Calculated properties

formula; symmetry; method; remark; top zone-centre optical mode [cm⁻¹]
ordered Ta0.5Nb0.5Te4; P422, tetragonal; PET-MAD-S 1.6 (machine-learned potential); without LO-TO splitting; 202
SrZrO2; R3m, rhombohedral; PBEsol; without LO-TO splitting; 536
PdNi2; P-3m1, trigonal; SevenNet-l3i5 (machine-learned potential); without LO-TO splitting; 279
NaBiSSe; Pmn2_1, orthorhombic; SevenNet-0 (machine-learned potential); without LO-TO splitting; 213
In3PAsSb; Cm, monoclinic; PET-MAD-S 1.6 (machine-learned potential); without LO-TO splitting; 303
PbTiCl6; R3, rhombohedral; PET-MAD-S 1.6+D3(BJ) (machine-learned potential); without LO-TO splitting; 330
ordered Sb2Se0.5Te2.5; Cm, monoclinic; PET-OMat-S (machine-learned potential); without LO-TO splitting; 167
TiSiC2; P6_3mc, hexagonal; PBEsol; without LO-TO splitting; 792
RuFe2Ni; P4/mmm, tetragonal; PET-OMat-S (machine-learned potential); without LO-TO splitting; 250
InAl2PAs2; I-4m2; PET-MAD-S 1.6 (machine-learned potential); without LO-TO splitting; 402
YSc4N5; C2/m, monoclinic; PBE; without LO-TO splitting; 600
NiPb3P4; I-42m, tetragonal; MACE-MPA-0 (machine-learned potential); without LO-TO splitting; 302
ScInN2; C2/m; PBE; without LO-TO splitting; 569
NbVN2; P3m1, trigonal; PBEsol; without LO-TO splitting; 668
Ni2GaAl2; P3m1; PBEsol; without LO-TO splitting; 369
LaSbOSe2; P4/nmm, tetragonal; PBE; without LO-TO splitting; 444